Simulation summary

| compound | space group | system | method | calculated band gap [eV] | experimental value |
|---|---|---|---|---|---|
| hexagonal ScPtNiGa | No. 187 | - | HSE06 | 0.00 | - |
| orthorhombic CaPbGeO4 | No. 43 | - | HSE06 | 4.20 | - |
| tetragonal LaAu2GaSi (100) | No. 129 | 4.3-Å-thick slab | HISS | 0.00 | - |
| orthorhombic YAl (001) | No. 63 | 4.4-Å-thick slab | HSE06 | 0.00 | - |
| Zr3AlN | - | (110) slab, thickness ~10 Å, In replacing the outermost Al atoms | LDA | 0.00 | - |
| monoclinic AgZnGaTe3 (010) | No. 8 | 6.5-Å-thick slab | HSE06 | 1.83 | - |
| rhombohedral Mg3N2 | No. 167 | - | sX-LDA | 1.89 | Mg3N2 (anti-bixbyite, Ia-3): band gap 2.8 eV |
| orthorhombic RhCoCuAl3 | No. 38 | - | r²SCAN | 0.00 | - |